DFT results

PBE0-D3(BJ)/SMD//B3LYP-D4 gives the breaking of the In-As bond in a cluster model of InAs, InCl2(H2O)-AsH2, on reaction with OH⁻ in the aqueous phase (3 further explicit waters, etchant at 1 mol/L, hydrolysis) (remark: this method missed its lab check; the metal has fewer neighbors than in many solids, so may react far more easily than its film; the metal may hold too few waters; ωB97M-V's barriers on metals are below measured ones) a Gibbs energy barrier at 25 °C (largest rise from the reactants or any minimum reached first) of 110.9 kJ/mol and a log10 of the Eyring rate per bond in s⁻¹ (25 °C, 1 mol/L of etchant) of -6.6.

r2SCAN-D4/SMD//B3LYP-D4 predicts that the aqueous cleavage of the Si-N bond of Si(NH2)F2-NH2 (a cluster model of silicon nitride) by acid hydrolysis with H3O⁺ (3 further explicit waters, etchant at 1 mol/L, a second alternative to the lowest path found, associative path) (remark: this method missed its lab check; ωB97M-V's Si-N barriers are far below those from measured etch rates) has a Gibbs energy barrier at 25 °C (largest rise from the reactants or any minimum reached first) of 70.8 kJ/mol.

r2SCAN-D4/SMD//B3LYP-D4 predicts that the aqueous cleavage of the Si-O bond of Si(OSi(OH)3)2(OH)-OSi(OH)3 (a cluster model of SiO2) by OH⁻ (3 further explicit waters, etchant at 1 mol/L, an alternative to the lowest path found, associative path) (remark: this method missed its lab check) has a Gibbs energy barrier at 25 °C (largest rise from the reactants or any minimum reached first) of 72.2 kJ/mol.

ωB97M-V/SMD//B3LYP-D4 predicts that aqueous acid attack by H3O⁺ on cluster-modeled InSb (In(OH)2(H2O)-SbH2) with hydrolytic In-Sb bond rupture (3 further explicit waters, etchant at 1 mol/L, hydrolysis) (remark: this method missed its lab check; the metal has fewer neighbors than in many solids, so may react far more easily than its film; the metal may hold too few waters; ωB97M-V's barriers on metals are below measured ones) has a Gibbs energy barrier at 25 °C (largest rise from the reactants or any minimum reached first) of 124.6 kJ/mol and a log10 of the Eyring rate per bond in s⁻¹ (25 °C, 1 mol/L of etchant) of -9.0.